Q: What does rev-vdW-DF2 give for a single Rh-for-Si substitution in the terminating Si plane of NbSi2(10-12) (relaxed Rh position: off-site) (remark: metastable, as the impurity lies lower away from the site)?
A: The signed vertical distance of Rh above the clean slab's top atoms is 0.11 Å, the Rh offset from the lattice site is 1.42 Å, the minimum Rh–Si interatomic distance is 2.29 Å, the minimum Rh–Nb interatomic distance is 2.64 Å, the Bader charge of the rhodium atom is -1.06 e and the maximum host-atom displacement is 0.40 Å.